With PBEsol+D3, we obtain for a neutral In antisite on the Sb site (InSb) (next to 3 Al and 1 In) in InAl2Sb3 [P3m1] (24-atom cell, from the pure elements) (remark: doubtful: it includes the strain energy of another functional's geometry) an energy of formation of 1.72 eV. With PET-MAD-S 1.6 (machine-learned potential), we obtain for a neutral B interstitial in HfTiMo2Si4 [C2/m] (32-atom cell, from the pure elements) an energy of formation of -0.33 eV.